DFT results

1. Mg5In [P-62m], (10-10) surface, 19.2 Å film: PBEsol E_surf 0.8 J m-2
2. Al3PN2 [Cmc21], (110) surface, 10.1 Å film: PBE E_surf 1.2 J m-2
3. CaF2-type CoSi2, (111) slab, 12.3 Å slab: PW91 (remark: doubtful: it includes the strain energy of another functional's geometry) E_surf 1.5 J m-2
4. Ga2 In1 Sb3 [I-4m2], (100) slab, 4.4 Å slab: r2SCAN E_surf 0.4 J m-2
5. rock-salt YN [Fm-3m], (110) slab, 5.1 Å slab: PET-MAD-S 1.6 (machine-learned potential) E_surf 2.7 J m-2
6. B2 Fe1 Ti1 [Pmn21], (100) slab, 9.1 Å slab: SevenNet-l3i5 (machine-learned potential) (remark: not the ground state) E_surf 2.8 J m-2
7. Zr2PtCu [P4/mmm], (110) surface, 4.7 Å film: EAM (force field) E_surf 1.9 J m-2
8. Cd1 Te3 Zn2 [I-4m2], (100) slab, 8.8 Å slab: PBEsol E_surf 0.3 J m-2